Simulation summary

Crystal; Symmetry; Functional; Band gap pressure coefficient [meV/GPa]; Computed band gap volume deformation potential [eV]; Computed hydrostatic deformation potential of the lowest direct gap (dE/d ln V) [eV]; Bulk modulus under hydrostatic loading [GPa]
KZnGaF6; Imma; r2SCAN meta-GGA; 18.4; -0.91; -0.91; 49.3
half-Heusler LiCdAs; F-43m; r2SCAN meta-GGA; 66.7; -3.50; -3.50; 52.5
CaYCuTe3; Cmcm; r2SCAN+rVV10; -31.8; 1.43; 0.64; 45.1
C4H14O8P2Zn; C2/c; r2SCAN+rVV10; 103; -1.66; -1.67; 16.1